Calculated properties

Q: What does r2SCAN give for the (10-1) surface of BeCdZn2P4 (Pc) (remark: may be polar)?
A: The γ_surf is 0.78 J/m2.

Q: What does r²SCAN+rVV10 give for the (112̄0) face of SrI₂·6H₂O (#150)?
A: The γ_surf is 0.31 J/m2.

Q: What does r²SCAN+rVV10 give for the (0001) face of 2H-tungsten(IV) selenide (#194)?
A: The γ_surf is 0.17 J/m2.

Task: estimate the r2SCAN result for the (110) face of Ti2Ni-type Hf₂Ni (ISPIN = 1).
Answer: γ_surf 2.08 J/m2

Task: estimate the r²SCAN+rVV10 result for the (103) face of Hg2 Se4 Sn1 (#82).
Answer: γ_surf 0.49 J/m2

Q: What does r2SCAN give for the (111) surface of WRuP (Pnma)?
A: The γ_surf is 2.19 J/m2.

Task: estimate the r2SCAN result for the (210) face of B12 Ge3 Li2 (#131).
Answer: γ_surf 1.49 J/m2

Task: estimate the r2SCAN result for the (010) surface of Na4GaAlTa2O10 (Pmc21).
Answer: γ_surf 1.13 J/m2

Q: What does r2SCAN give for the (101̄2) face of Al1 Co2 Si2 (#156) (ISPIN = 1)?
A: The γ_surf is 2.06 J/m2.

Task: estimate the r2SCAN result for the (100) face of Li2 O9 Ti4 (#11).
Answer: γ_surf 0.55 J/m2

Task: estimate the r²SCAN+rVV10 result for the (010) surface of C4H11NBr2 (Pnma).
Answer: γ_surf 0.21 J/m2

Task: estimate the r2SCAN result for the (001) face of Ga9 O16 Zn3 (#115).
Answer: γ_surf 0.68 J/m2

Q: What does r2SCAN give for the (311) face of Co1 Mg1 (#227)?
A: The γ_surf is 1.42 J/m2.

Q: What does r2SCAN give for the (101) face of MgCo₂O₄ (magnesium cobaltite) (#62) (ISPIN = 1)?
A: The γ_surf is 2.62 J/m2.

Task: estimate the r2SCAN result for the (01-1) surface of BaPbLa2Ga2O8 (P-1).
Answer: γ_surf 0.69 J/m2

Q: What does r2SCAN give for the (112) face of Fe8 Mn1 Rh3 (#47)?
A: The γ_surf is 2.42 J/m2.